{"formula": "monoclinic Hf2In2O7", "sg": "C2/m", "xc": "DFT (r2SCAN)", "median photon energy of the optical transitions [eV]": 9.116}
{"formula": "KRbU2O6", "sg": "Fm-3m", "case": "+3% uniaxial strain along [111], other dimensions held", "xc": "hybrid DFT (HSE06)", "remark": "doubtful: the result may have an error that comes from the set-up or the analysis", "median photon energy of the optical transitions [eV]": 10.16}
{"formula": "KAlSe2", "sg": "I4/mcm", "case": "+1.2% biaxial strain in the (001) plane", "xc": "revTPSS", "median photon energy of the optical transitions [eV]": 6.154, "energy difference ΔE with respect to the unstrained lattice [meV atom⁻¹]": 1.171, "half-trace of the in-plane stress tensor (compression negative) [GPa]": 0.601}
{"formula": "Sc4P2SbAsO16", "sg": "Immm", "case": "-2.4% uniaxial strain along [010]", "xc": "DFT-PBEsol", "median photon energy of the optical transitions [eV]": 8.366, "energy difference ΔE with respect to the unstrained lattice [meV atom⁻¹]": 7.269, "uniaxial tensile stress (negative in compression) [GPa]": -9.251}
{"formula": "Na2CdBr4", "sg": "Cmmm", "case": "-2.25% uniaxial strain along [001]", "xc": "rSCAN", "median photon energy of the optical transitions [eV]": 8.813, "energy difference ΔE with respect to the unstrained lattice [meV atom⁻¹]": 1.965, "uniaxial tensile stress (negative in compression) [GPa]": -0.931}
{"formula": "monoclinic HI3", "sg": "P2_1/m", "xc": "rev-vdW-DF2", "median photon energy of the optical transitions [eV]": 2.654}
{"formula": "monoclinic CoPS", "sg": "P2_1/c", "xc": "DFT-PBEsol", "median photon energy of the optical transitions [eV]": 2.996, "total-energy difference E − E_Pca21 [meV atom⁻¹]": 11.11}
{"formula": "ScHSSe", "sg": "Cmc21", "case": "+3% biaxial strain in the (010) plane", "xc": "rev-vdW-DF2", "median photon energy of the optical transitions [eV]": 4.420, "energy difference ΔE with respect to the unstrained lattice [meV atom⁻¹]": 11.80, "half-trace of the in-plane stress tensor (compression negative) [GPa]": 2.877}
{"formula": "monoclinic HNaSe", "sg": "Cc", "xc": "HSE06+BSE", "median photon energy of the optical transitions [eV]": 5.798}
{"formula": "SiGeO4", "sg": "I-4", "xc": "optB88-vdW", "median photon energy of the optical transitions [eV]": 10.72}
{"formula": "InGa4AlN6", "sg": "P3", "case": "-1% uniaxial strain along [0001]", "xc": "DFT-PBEsol", "median photon energy of the optical transitions [eV]": 7.153, "energy difference ΔE with respect to the unstrained lattice [meV atom⁻¹]": 1.184, "uniaxial tensile stress (negative in compression) [GPa]": -3.063}
{"formula": "kesterite-type Cu2GeS4Zn", "case": "ε_[110] = -3%, uniaxial", "xc": "DFT (r2SCAN)", "median photon energy of the optical transitions [eV]": 5.112, "energy difference ΔE with respect to the unstrained lattice [meV atom⁻¹]": 5.726, "uniaxial tensile stress (negative in compression) [GPa]": -3.208}